Calculated properties

Within HISS, an O vacancy with added Cl near the interface of Al2O3 on cation-terminated In0.5Ga0.5As(001) (0.1 Å into the In0.5Ga0.5As from interface 1, the upper cation-terminated (001) face of In0.5Ga0.5As against Al2O3) (remark: one site in one model; shallow levels aren't counted; includes a wider rearrangement of the stack) is found to have a sole stable charge state within the In0.5Ga0.5As band gap of 1 e.

Within GGA-PBEsol, perovskite BaZrO3 with 1 C for Zr in 8 formula units (stress-free, space group Cm, pseudocubic axes a ≤ b ≤ c, single domain at 0 K and fixed strain) (remark: the same calculation in r2SCAN+rVV10 missed its lab check; the cell is polar, so this may be a frozen ferroelectric's response) is found to have a minimum eigenvalue of the total (electronic + ionic) dielectric tensor of 37.9, a median eigenvalue of the static permittivity tensor εs of 42.9 and a largest eigenvalue of the static dielectric tensor of 44.4.

Au on Cu's site in amorphous Cu50Zr50 (mean over sites) was studied in RPBE on r²SCAN geometries (remark: not checked against measurements; a learned potential made the glass; some hops end in hardly any well; sites were chosen for an easy hop of the host's atom), where its hopping barrier to a neighbouring vacant Cu site equals 0.77 eV.

A Ca–Mg defect pair (Ca_Al–Mg_Al) in aluminum nitride (charge 0, spin 1, about Cs symmetry, nucleus: Ca with 4 N at 2.18 to 2.25 Å, part of the defect, 2.22 Å from the atom with the most spin) was studied in r²SCAN on HSE06 geometries (remark: the ground state is unsure; the isotropic part lacks core polarization), where its a_iso for calcium-43 equals -16.1 MHz and its anisotropic ⁴³Ca hyperfine constant b (A∥ = a + 2b) equals -3.38 MHz.

Within rev-vdW-DF2, the band of the rock of CH3 bonded to N (mixed with the antisymmetric N-C stretch of CH3 bonded to N; the 2nd highest in wavenumber of 3 such; 8 modes per cell) at the reacting site after the step O-H* + Mo(NMe2)4 → O-Mo(NMe2)3* + HNMe2 on SiO2(101) (α-cristobalite, 4.9 single silanols/nm²) (A_cell = 1.6 nm²) (remark: not checked against measurements; the product may have lower forms) is found to have an IIR per cell (E ⊥ surface) of 120 km/mol.

Within PBEsol + Landauer transport, Ni at the Σ13 (431)[-111] symmetric tilt grain boundary in bcc Mo (substituting for Mo, 3.95 solute atoms per nm²) (remark: the same calculation in r2SCAN missed its lab check on pure metals' clean boundaries; may not be converged) is found to have an increase in resistance-area product over the clean boundary of 0.047 fΩ m², an area-specific resistance of 0.818 fΩ m², a 1 − T̄ (T̄ = mean electron transmission probability) of 50.1 % and a specific Landauer conductance (per unit area) of 0.6118 ×10¹⁵ S/m².

gaseous Cu(NH2) (name: amidocopper) was studied in G0W0@ωB97X-D3(BJ)//ωB97X-D3(BJ) (remark: not checked against measurements), where its negative of the energy of occupied level 1 relative to vacuum, counted from the highest, degenerate levels grouped equals 8.3 eV, its negative of the energy of occupied level 2 relative to vacuum, counted from the highest, degenerate levels grouped equals 9.3 eV, its negative of the energy of occupied level 3 relative to vacuum, counted from the highest, degenerate levels grouped equals 10.3 eV, its negative of the energy of occupied level 4 relative to vacuum, counted from the highest, degenerate levels grouped equals 10.7 eV, its negative of the energy of occupied level 5 relative to vacuum, counted from the highest, degenerate levels grouped equals 12.3 eV and its negative of the energy of occupied level 6 relative to vacuum, counted from the highest, degenerate levels grouped equals 14.9 eV.

cleavage of SiH(NH2)2-H at its Si-H bond by the HF2⁻ anion in water, a cluster model of hydrogen-rich nitride or polysilazane (extra explicit waters: 3, etchant: 1 M, mechanism: associative) was studied in r²SCAN-D4/SMD//B3LYP-D4 (remark: this method missed its lab check), where its Gibbs free energy of intermediate 3 (bond cleaved, new group on the central atom) relative to the separated reactants at 25 °C equals -3.0 kJ/mol, its ΔG(isolated reactants → H-transfer TS4) at 25 °C equals -1.7 kJ/mol and its Gibbs free energy change from the separated reactants to the product complex at 25 °C equals -113.6 kJ/mol.

Within HISS, oxygen vacancy (V_O) in amorphous indium gallium zinc oxide with In:Ga:Zn = 1:1:4 (sample #4 (156 atoms), Fermi level at the CBM, relative to ½O2) (remark: a learned potential made the glass; not checked against measurements; corrected for the glass's own relaxation) is found to have a ΔEf of the most stable configuration among the sites, q = +2 of 3.40 eV.

A Bi–P defect pair (Bi_Ge–P_Ge) in germanium (at the measured lattice, charge +1, spin 1/2, about Cs symmetry, nucleus: Ge with 4 Ge at 2.44 to 2.45 Å, 5.95 Å from the atom with the most spin, mean of 2 alike) was studied in r²SCAN on HSE06 geometries (remark: this charge is never the stable one), where its integrated spin magnetization in the atom's Voronoi volume equals 0.011 electrons.

An O atom (bonded to 2 In and 1 Ga at 1.84 to 2.11 Å) in a-In–Ga–Zn–O with cation ratio In:Ga:Zn = 3:2:1 (defect-free, melt-quenched sample 5) was studied in r²SCAN (remark: such values missed their lab check; a learned potential made the glass), where its ¹⁷O quadrupolar coupling constant C_Q equals 5.15 MHz and its electric field gradient asymmetry parameter equals 0.41.

A F–N defect pair (F_O–N_O) in monoclinic zirconia (P21/c, no. 14) (charge -1, spin 1/2, on the O site with 4 Zr at a mean 2.21 Å and the O site with 3 Zr at a mean 2.09 Å, about C1 symmetry, nucleus: Zr with 6 O at 2.10 to 2.30 Å and 1 F at 2.18 Å, with the most spin) was studied in PBEsol on HSE06 geometries, where its integrated spin magnetization in the atom's Voronoi volume equals 0.237 electrons.

bulk GaAs (F-43m) in which Hg substitutes for 6.25% of the Ga (N_Hg = 1.4×10²¹ cm⁻³) (without spin-orbit coupling, periodic arrangement of neutral dopant atoms, undoped bulk r2SCAN cell dimensions) was studied in r²SCAN (remark: not checked against measurements), where its Ec(L) − E_CBM in the undoped host equals 0.411 eV and its shift of the L-point conduction band valley relative to EC after doping equals 0.021 eV.

The band of the up-and-down vibration of H bonded to three Rh (one mode per cell) at the reacting site before the step Et* + H* → C2H6 (earlier: C2H6 dissociates at a bond to H) on pristine Rh(111) slab (A_cell = 1.0 nm²) was studied in r²SCAN+rVV10 (remark: such values missed their lab check in r2SCAN+rVV10), where its harmonic frequency ω equals 1139 1/cm and its ν̃_harm with H replaced by ²H equals 807 1/cm.

Within HSE06, B on O's site in WO3 (P21/c) (on the 4e site with 2 W neighbours at a mean 1.91 Å) (remark: a lower state may be missing; a less sure level; may be too shallow; an unsure finite-size correction; the host's gap is unsure) is found to have a (+5/+4) thermodynamic transition level below the conduction band edge of 0.35 eV.

Within rev-vdW-DF2, the band of the Ir-Si stretch of Si bonded to Ir and three Si (mixed with the motion of the slab's own bonds; one mode per cell) at the reacting site after the step Si-H* + Ir(acac)3 → Si-Ir(acac)2* + Hacac on Si(100)-(2×1), with one H on each dimer atom (1.2 nm² cell) (remark: not checked against measurements; the product may have lower forms; less sure, as it couples to atoms that were held) is found to have an IIR per cell (E ⊥ surface) of 20 km/mol.